Computed values

compound & space group & case & functional & remark & highest Γ-point phonon frequency [cm-1] \\
\hline
HfTaSi$_2$C$_4$ & P3m1 & - & DFT-HSE06 & without LO-TO splitting & 832 \\
Cu3Au-type VPt$_3$ & - & - & MEAM (force field) & without LO-TO splitting & 237 \\
ZrAuAl & F-43m & - & DFT-PBEsol & without LO-TO splitting & 258 \\
CsCl-type BaTe & - & - & DFT-PBEsol & without LO-TO splitting & 72 \\
hexagonal close-packed Pd & - & - & SG4 & without LO-TO splitting & 226 \\
HfZrSnS$_6$ & Cm & - & PET-MAD-S 1.6+D3(BJ) (machine-learned potential) & without LO-TO splitting & 340 \\
KTl2TaO4 & Cm & - & DFT-PBEsol & without LO-TO splitting & 834 \\
MnSiO3 & R-3 & on the lattice of MnGeO3 & PET-OMat-S (machine-learned potential) & without LO-TO splitting & 681 \\